With r2SCAN+rVV10, we obtain for Tl2BeSiTe4 [I-42m] a lowest optical phonon frequency of 19 cm-1, a highest phonon frequency at Γ with the non-analytical term correction of 444 cm-1 and a frequency of Tl vibrating in phase with its periodic images of 44 cm-1.

With r2SCAN+rVV10, we obtain for Tl2HgSnTe4 [I-42m] a lowest optical phonon frequency of 24 cm-1, a highest phonon frequency at Γ with the non-analytical term correction of 192 cm-1 and a frequency of Tl vibrating in phase with its periodic images of 39 cm-1.